{"formula": "RuO2", "sg": "P42/mnm", "case": "P trapped at a vacancy of Ru, P next to 6 O", "xc": "DFT-r2SCAN", "remark": "run without spin, though r2SCAN would give the crystal moments", "shortest P-O distance [Å]": 1.73, "distance of P from the nearest ideal Ru site (a vacated one) [Å]": 0.00}